Simulation summary

the gas-phase dissociative ionization e⁻ + SiMe(CF3) → Si(CF3) + CH3⁺ + 2 e⁻ / PBE0-D3(BJ)//ωB97X-D3(BJ) (remark: not checked against measurements) / thermodynamic energy threshold E_thr at 0 K 13.18 eV
WI⁻ + O dissociation channel of electron attachment to an isolated WOI molecule / ωB97M-V//ωB97X-D3(BJ) (remark: not checked against measurements; a ground state's spin is unsure) / thermodynamic energy threshold E_thr at 0 K 5.57 eV
gas-phase dissociative ionization e⁻ + SnHMe3 → SnMe3 + H⁺ + 2 e⁻ / PBE0-D3(BJ)//ωB97X-D3(BJ) (remark: not checked against measurements) / thermodynamic energy threshold E_thr at 0 K 16.76 eV
gas-phase dissociative ionization e⁻ + Mo(EtCp)(CO)(NO) → Mo(EtCp)(NO) + CO⁺ + 2 e⁻ / r²SCAN-D4//ωB97X-D3(BJ) (remark: not checked against measurements; the double hybrid and the other functionals disagree; a ground state's spin is unsure) / thermodynamic energy threshold E_thr at 0 K 16.19 eV
gas-phase dissociative ionization e⁻ + BiPh3 → BiPh2 + Ph⁺ + 2 e⁻ / B2GP-PLYP-D3(BJ)//ωB97X-D3(BJ) (remark: not checked against measurements) / thermodynamic energy threshold E_thr at 0 K 10.97 eV
F⁺ + Cr + 2e⁻ channel in the electron ionization of gas-phase CrF / ωB97M-V//ωB97X-D3(BJ) (remark: not checked against measurements) / thermodynamic energy threshold E_thr at 0 K 22.40 eV
the gas-phase ion-pair formation e⁻ + SiHClI2 → SiHClI⁺ + I⁻ + e⁻ / PBE0-D3(BJ)//ωB97X-D3(BJ) (remark: not checked against measurements) / thermodynamic energy threshold E_thr at 0 K 7.70 eV
gas-phase C₂H₅⁺ production via e⁻ + C₃H₈ → C₂H₅⁺ + CH₃ + 2e⁻, parent molecule: propane / PBE0-D3(BJ)//ωB97X-D3(BJ) / thermodynamic energy threshold E_thr at 0 K 11.82 eV
the gas-phase dissociative ionization e⁻ + NHEt → CH2=NH⁺ + CH3 + 2 e⁻, parent molecule: ethylaminyl radical / PBE0-D3(BJ)//ωB97X-D3(BJ) (remark: not checked against measurements) / thermodynamic energy threshold E_thr at 0 K 10.76 eV
gas-phase dissociative ionization e⁻ + RuCpH(CO) → RuCpH⁺ + CO + 2 e⁻ / PBE0-D3(BJ)//ωB97X-D3(BJ) (remark: not checked against measurements) / thermodynamic energy threshold E_thr at 0 K 9.36 eV
gas-phase electron-impact dissociative ionization CF₃Br + e⁻ → F⁺ + CF₂Br + 2e⁻ / ωB97M-V//ωB97X-D3(BJ) / thermodynamic energy threshold E_thr at 0 K 22.68 eV
the gas-phase dissociative ionization e⁻ + ReO2(OH) → ReO(OH) + O⁺ + 2 e⁻ / B2GP-PLYP-D3(BJ)//ωB97X-D3(BJ) (remark: not checked against measurements) / thermodynamic energy threshold E_thr at 0 K 20.82 eV
electron-induced heterolytic dissociation AgCl(PH₃) → AgCl⁻ + PH₃⁺ in the gas phase / ωB97M-V//ωB97X-D3(BJ) (remark: not checked against measurements) / thermodynamic energy threshold E_thr at 0 K 9.66 eV
gas-phase dissociative ionization e⁻ + Mo(NtBu)2(OH)2 → Mo(NtBu)2(OH) + OH⁺ + 2 e⁻ / PBE0-D3(BJ)//ωB97X-D3(BJ) (remark: not checked against measurements) / thermodynamic energy threshold E_thr at 0 K 17.25 eV
the gas-phase ion-pair formation e⁻ + MoCl3(OMe) → MoCl3⁻ + OCH3⁺ (rearranged) + e⁻ / CCSD(T)//ωB97X-D3(BJ) (remark: not checked against measurements) / thermodynamic energy threshold E_thr at 0 K 8.01 eV
the gas-phase dissociative electron attachment e⁻ + SiF(NMe2) → SiF + NMe2⁻ / ωB97M-V//ωB97X-D3(BJ) (remark: not checked against measurements) / thermodynamic energy threshold E_thr at 0 K 3.74 eV
the gas-phase dissociative ionization e⁻ + MnI2 → MnI⁺ + I + 2 e⁻ / CCSD(T)//ωB97X-D3(BJ) (remark: not checked against measurements; includes a large, rough spin-orbit shift) / thermodynamic energy threshold E_thr at 0 K 10.81 eV
electron-impact ion-pair formation from gas-phase SiOCl(OH) giving SiCl(OH)⁺ and O⁻ / r²SCAN-D4//ωB97X-D3(BJ) (remark: not checked against measurements) / thermodynamic energy threshold E_thr at 0 K 13.34 eV
gas-phase dissociative electron attachment e⁻ + TiCl2(NEtMe) → TiCl(NEtMe) + Cl⁻ / B2GP-PLYP-D3(BJ)//ωB97X-D3(BJ) (remark: not checked against measurements) / thermodynamic energy threshold E_thr at 0 K 1.42 eV
GeCl₃ + F⁻ channel of DEA to gaseous GeFCl₃ / B2GP-PLYP-D3(BJ)//ωB97X-D3(BJ) (remark: not checked against measurements) / thermodynamic energy threshold E_thr at 0 K 1.73 eV
gas-phase Mo(PF₃)⁺ production via e⁻ + Mo(CO)(PF₃) → Mo(PF₃)⁺ + CO + 2e⁻ / CCSD(T)//ωB97X-D3(BJ) (remark: not checked against measurements; a large triples correction; a ground state's spin is unsure) / thermodynamic energy threshold E_thr at 0 K 7.97 eV
gas-phase dissociative ionization e⁻ + Mo(NtBu)Cl → Mo(NtBu) + Cl⁺ + 2 e⁻ / PBE0-D3(BJ)//ωB97X-D3(BJ) (remark: not checked against measurements; a ground state's spin is unsure) / thermodynamic energy threshold E_thr at 0 K 18.24 eV
gas-phase electron-impact dissociative ionization CrS₃ + e⁻ → CrS₂⁺ (rearranged) + S + 2e⁻ / B2GP-PLYP-D3(BJ)//ωB97X-D3(BJ) (remark: not checked against measurements) / thermodynamic energy threshold E_thr at 0 K 9.86 eV
gas-phase dissociative electron attachment e⁻ + SnMe3(CF3) → SnMe3 + CF3⁻ / r²SCAN-D4//ωB97X-D3(BJ) (remark: not checked against measurements) / thermodynamic energy threshold E_thr at 0 K 1.28 eV
dissociative (e,2e) ionization of gas-phase RuBr₂(CO)₂ to CO⁺ and neutral RuBr₂(CO) / B2GP-PLYP-D3(BJ)//ωB97X-D3(BJ) (remark: not checked against measurements) / thermodynamic energy threshold E_thr at 0 K 15.98 eV
gas-phase dissociative ionization e⁻ + Zr(NCO)(OMe)3 → Zr(OMe)3 + NCO⁺ + 2 e⁻ / PBE0-D3(BJ)//ωB97X-D3(BJ) (remark: not checked against measurements) / thermodynamic energy threshold E_thr at 0 K 16.90 eV
the gas-phase dissociative electron attachment e⁻ + WCl5(SH) → WCl5 + SH⁻ / r²SCAN-D4//ωB97X-D3(BJ) (remark: not checked against measurements) / thermodynamic energy threshold E_thr at 0 K -0.60 eV
gas-phase electron-impact dissociative ionization SiH₂ClBr + e⁻ → Cl⁺ + SiH₂Br + 2e⁻ / CCSD(T)//ωB97X-D3(BJ) (remark: not checked against measurements) / thermodynamic energy threshold E_thr at 0 K 17.55 eV
WI₂⁻ + I dissociation channel of electron attachment to an isolated WI₃ molecule / PBE0-D3(BJ)//ωB97X-D3(BJ) (remark: not checked against measurements) / thermodynamic energy threshold E_thr at 0 K 0.75 eV
dissociative ionization of gas-phase IrClBr by electron impact to give IrCl⁺ + Br + 2e⁻ / ωB97M-V//ωB97X-D3(BJ) (remark: not checked against measurements; includes a large, rough spin-orbit shift) / thermodynamic energy threshold E_thr at 0 K 12.34 eV
the gas-phase dissociative electron attachment e⁻ + MoHF2 → MoHF + F⁻ / B2GP-PLYP-D3(BJ)//ωB97X-D3(BJ) (remark: not checked against measurements) / thermodynamic energy threshold E_thr at 0 K 2.01 eV
gas-phase dissociative electron attachment e⁻ + GeCl2(OMe) → GeCl(OMe) + Cl⁻ / r²SCAN-D4//ωB97X-D3(BJ) (remark: not checked against measurements) / thermodynamic energy threshold E_thr at 0 K -1.52 eV